Computed values

hexagonal ZrAu<sub>5</sub> intermetallic [P-62m, hexagonal] by r2SCAN → electrons per atom (filled shells, Zr 4d) 3.1, band centre from the Fermi level (filled shells, Zr 4d) -2.91 eV, electrons per atom (filled shells, Au 5d) 9.7, band centre from the Fermi level (filled shells, Au 5d) -4.71 eV
trigonal lanthanum aluminum neptunium oxide LaAlNpO<sub>6</sub> [P-31c, trigonal] by r²SCAN+U → electrons per atom (filled shells, Np 6d) 1.6, band centre from the valence band top (filled shells, Np 6d) -3.56 eV, electrons per atom (filled shells, Np 5f) 3.5, band centre from the valence band top (filled shells, Np 5f) -1.52 eV, electrons per atom (filled shells, O 2p) 4.7, band centre from the valence band top (filled shells, O 2p) -2.34 eV
hexagonal Hf<sub>2</sub>FeAl<sub>3</sub> intermetallic [P6<sub>3</sub>/mmc, hexagonal] by r2SCAN → electrons per atom (filled shells, Hf 5d) 3.1, band centre from the Fermi level (filled shells, Hf 5d) -1.87 eV, electrons per atom (filled shells, Fe 3d) 6.8, band centre from the Fermi level (filled shells, Fe 3d) -2.36 eV, electrons per atom (filled shells, Al 3p) 2.4, band centre from the Fermi level (filled shells, Al 3p) -3.44 eV
triclinic C<sub>16</sub>H<sub>12</sub>HgN<sub>6</sub>O<sub>4</sub> [P-1, triclinic] by r²SCAN+rVV10 → electrons per atom (filled shells, Hg 5d) 9.9, band centre from the valence band top (filled shells, Hg 5d) -5.09 eV, electrons per atom (filled shells, C 2p) 2.8, band centre from the valence band top (filled shells, C 2p) -5.06 eV, electrons per atom (filled shells, O 2p) 4.5, band centre from the valence band top (filled shells, O 2p) -3.99 eV
Mg2Ir2Ge [P4/mbm] by r2SCAN → electrons per atom (filled shells, Ir 5d) 8.4, band centre from the Fermi level (filled shells, Ir 5d) -3.46 eV, electrons per atom (filled shells, Ge 4s) 1.5, band centre from the Fermi level (filled shells, Ge 4s) -10.43 eV, electrons per atom (filled shells, Ge 4p) 3.1, band centre from the Fermi level (filled shells, Ge 4p) -4.96 eV
orthorhombic lanthanum niobium oxide La<sub>8</sub>Nb<sub>7</sub>O<sub>22</sub> [Ccc2, orthorhombic] by r2SCAN → electrons per atom (filled shells, O 2p) 4.8, band centre from the Fermi level (filled shells, O 2p) -5.76 eV
tetragonal LaIn<sub>2</sub>Ga intermetallic [P4/mmm, tetragonal] by r2SCAN → electrons per atom (filled shells, In 5p) 1.8, band centre from the Fermi level (filled shells, In 5p) -2.63 eV, electrons per atom (filled shells, Ga 4s) 1.3, band centre from the Fermi level (filled shells, Ga 4s) -5.51 eV, electrons per atom (filled shells, Ga 4p) 1.8, band centre from the Fermi level (filled shells, Ga 4p) -2.26 eV
Sr₂HoCu₂GaO₇ [Ima2] by r²SCAN+U → electrons per atom (filled shells, Ho 5d) 1.2, band centre from the valence band top (filled shells, Ho 5d) -3.49 eV, electrons per atom (filled shells, Cu 3d) 9.2, band centre from the valence band top (filled shells, Cu 3d) -3.77 eV, electrons per atom (filled shells, Ga 4s) 0.5, band centre from the valence band top (filled shells, Ga 4s) -5.63 eV
C4H10O6Zn [C2/c] by r²SCAN+rVV10 → electrons per atom (filled shells, O 2p) 4.9, band centre from the valence band top (filled shells, O 2p) -3.27 eV
orthorhombic ScTaPd<sub>2</sub>Sn<sub>2</sub> intermetallic [Pmn2<sub>1</sub>, orthorhombic] by r2SCAN → electrons per atom (filled shells, Sn 5s) 1.4, band centre from the valence band top (filled shells, Sn 5s) -7.74 eV, electrons per atom (filled shells, Sn 5p) 3.1, band centre from the valence band top (filled shells, Sn 5p) -2.70 eV
Hf3PN6 [Cmc21] by r2SCAN → electrons per atom (filled shells, Hf 5d) 1.9, band centre from the Fermi level (filled shells, Hf 5d) -3.50 eV, electrons per atom (filled shells, P 3p) 1.1, band centre from the Fermi level (filled shells, P 3p) -5.37 eV, electrons per atom (filled shells, N 2p) 4.2, band centre from the Fermi level (filled shells, N 2p) -2.93 eV
tetragonal cesium potassium hydride CsK<sub>3</sub>H<sub>4</sub> [I4/mmm, tetragonal] by r²SCAN+rVV10 → electrons per atom (filled shells, Cs 5p) 6.0, band centre from the valence band top (filled shells, Cs 5p) -7.94 eV, electrons per atom (filled shells, K 3p) 6.0, band centre from the valence band top (filled shells, K 3p) -13.48 eV, electrons per atom (filled shells, H 1s) 1.6, band centre from the valence band top (filled shells, H 1s) -0.69 eV